We ran RPBE on r²SCAN geometries on the recoil ejection of Cl from the surface of H/Si(111) (initially one H atop each surface Si) with 2.6 × 10¹⁴ cm⁻² of the H replaced by Cl (PKA: outermost Cl with 1 Cl–Si bond to the surface, direction: outward normal, cell: 1.15 nm², temperature: 0 K) (remark: the same calculation in r2SCAN missed its lab check on differences between elements' cohesive energies) and found that its E$_{removal}$ (neutral Cl to infinite separation, unrelaxed) is 3.90 eV.